Simulation summary

MeSH adsorbed on bare β-Mo2N(001), coverage 0.69 per nm², reacted: split into CH3S (on Mo) and H (on Mo), 1 S-H bond opened; RPBE (remark: the same calculation in r2SCAN+rVV10 missed its lab check; the surface is metastable, as it has a lower form; other products may be lower); reactive chemisorption energy, gas-phase reference (negative = exothermic): -1.80 eV
HCHO adsorbed on Si(100)-(2×1), with one OH and one H on each dimer, and every OH on the same side of the row, coverage 0.85 per nm², reacted: its O on 1 Si, its C on 1 Si, inserted into a surface bond, and in the surface 1 Si-Si bond opened; HSE06-D3//r²SCAN+rVV10 (remark: not checked against measurements; other products may be lower); reactive chemisorption energy, gas-phase reference (negative = exothermic): -1.99 eV
ZnEt2 adsorbed on bare Cu(111), coverage 0.67 per nm², reacted: split into ZnC2H5 (on Cu) and C2H5 (on Cu), 1 Zn-C bond opened; vdW-DF2 (remark: the same calculation in r2SCAN+rVV10 missed its lab check; other products may be lower); reactive chemisorption energy, gas-phase reference (negative = exothermic): -0.60 eV
amorphous Si3N4 with 4.3 NH2 and 4.3 NH per nm², with adsorbed HBr, coverage 0.86 per nm², reacted: split into Br (unbound) and H (on N), 1 Br-H bond opened; r²SCAN+rVV10 (remark: not checked against measurements; one small patch, and a learned potential made the glass; the surface is metastable, as it has a lower form; other products may be lower); reactive chemisorption energy, gas-phase reference (negative = exothermic): -1.56 eV
H2S on fluorinated cubic bixbyite Y2O3(111) with F_br at 3.1 nm⁻², coverage 0.52 per nm², reacted: split into SH (on Y) and H (on O), 1 S-H bond opened; HSE06-D3//r²SCAN+rVV10 (remark: not checked against measurements; other products may be lower); reactive chemisorption energy, gas-phase reference (negative = exothermic): -2.06 eV
Zr(NMe2)4 adsorbed on hydroxylated anatase TiO2(001), with 4.7 terminal OH per nm², coverage 0.78 per nm², reacted: ZrC8H26N4 (with H2 from the surface, on O); r²SCAN+rVV10 (remark: not checked against measurements; the real surface's reconstruction is left out; other products may be lower); reactive chemisorption energy, gas-phase reference (negative = exothermic): -3.77 eV
SiHCl3 on hydroxylated monoclinic ZrO2(-111) with 4.5 bridging OH per nm², coverage 0.75 per nm², reacted: split into SiHCl2 (on O and Zr) and Cl (on Zr), 1 Si-Cl bond opened; ωB97M-V//r²SCAN+rVV10 (remark: not checked against measurements; other products may be lower); reactive chemisorption energy, gas-phase reference (negative = exothermic): -2.44 eV
SiHMe3 adsorbed on bare bixbyite In2O3(111), coverage 0.56 per nm², reacted: split into SiC3H9 (on O) and H (on O), 1 Si-H bond opened; r²SCAN+rVV10 (remark: not checked against measurements; electrons probably enter the slab's conduction band, so it's sensitive to the cell and method; other products may be lower); reactive chemisorption energy, gas-phase reference (negative = exothermic): -3.24 eV